First-principles data

| Compound | System | Method | Remark | Result |
|---|---|---|---|---|
| HCOOH adsorption on fluorinated rutile-phase TiO₂(110) (5.2 F_t and 5.2 F_br per nm²) | coverage 0.87 per nm², intact | r2SCAN+rVV10 | the surface is metastable, as it has a lower form | E_def(surface) 1.18 eV; adsorbate deformation energy 0.15 eV; adsorbate-slab interaction energy, excluding deformation energies -1.75 eV; change in nonlocal dispersion energy on adsorption -0.21 eV; ZPE change on adsorption 0.06 eV; highest harmonic vibrational frequency of the adsorbate 3150 1/cm |
| aminated m-HfO₂(001) (3.8 bridging NH₂, 3.8 bridging OH per nm²) with adsorbed W(CO)₆ | coverage 0.95 per nm², intact | r2SCAN+rVV10 | the surface is metastable, as it has a lower form; at best metastable, as a reacted form is lower in r2SCAN+rVV10 | E_def(surface) 0.02 eV; adsorbate deformation energy 0.01 eV; adsorbate-slab interaction energy, excluding deformation energies -0.68 eV; change in nonlocal dispersion energy on adsorption -0.47 eV |
| SiH2(NHtBu)2 adsorbed on bare Ti(0001) | coverage 0.64 per nm², intact | r2SCAN+rVV10 | the slab's magnetism is unchecked; the slab's magnetism is probably much exaggerated; at best metastable, as a reacted form is lower in r2SCAN+rVV10 | E_def(surface) 0.58 eV; adsorbate deformation energy 2.00 eV; adsorbate-slab interaction energy, excluding deformation energies -5.42 eV; change in nonlocal dispersion energy on adsorption -0.80 eV |
| tBuOH adsorbed on bare monoclinic ZrO2(-111) | coverage 0.75 per nm², intact | r2SCAN+rVV10 | at best metastable, as a reacted form is lower in r2SCAN+rVV10 | E_def(surface) 0.45 eV; adsorbate deformation energy 0.16 eV; adsorbate-slab interaction energy, excluding deformation energies -2.20 eV; change in nonlocal dispersion energy on adsorption -0.40 eV |
| SiMe2(NMe2)2 adsorbed on a free monolayer of WS2 | coverage 0.72 per nm², intact | r2SCAN+rVV10 | - | E_def(surface) 0.00 eV; adsorbate deformation energy 0.08 eV; adsorbate-slab interaction energy, excluding deformation energies -0.61 eV; change in nonlocal dispersion energy on adsorption -0.47 eV |
| hydroxylated bixbyite In₂O₃(111) (3.4 bridging OH per nm²) with adsorbed Si₂Cl₆ | coverage 0.56 per nm², intact | r2SCAN+rVV10 | at best metastable, as a reacted form is lower in r2SCAN+rVV10; a bond of the surface opens | E_def(surface) 1.95 eV; adsorbate deformation energy 3.51 eV; adsorbate-slab interaction energy, excluding deformation energies -7.43 eV; change in nonlocal dispersion energy on adsorption -0.64 eV |
| NiCp2 adsorbed on bare C54-TiSi2(001) | coverage 0.64 per nm², intact | r2SCAN+rVV10 | partly dissociated, with a bond stretched by over 18%; the thin slab distorts; the surface is metastable, as it has a lower form; a bond of the surface opens | E_def(surface) 2.58 eV; adsorbate-slab interaction energy, excluding deformation energies -9.85 eV |